freestanding GaN thin film with (0001) orientation and 6 cation layers derived from the wurtzite structure (P63mc), OH⁻/H⁺ adsorbed on the positive/negative polar surface, 3 of each per 2×2 supercell of area 35 Å² by PBEsol on r²SCAN+rVV10 geometries (remark: not checked against measurements; sensitive to the arrangement of H) -> vacuum level (VL) offset of the +P face with respect to the −P face 0.85 eV
slab model of the orthorhombic Pca21 Hf0.5Zr0.5O2 (011) surface (free-standing, 8 cation layers), polar c axis, layer-by-layer Hf/Zr ordering, no adsorbates by PBEsol on r²SCAN+rVV10 geometries (remark: not checked against measurements; it may have no barrier to the lower form; only metastable) -> vacuum level (VL) offset of the +P face with respect to the −P face -1.59 eV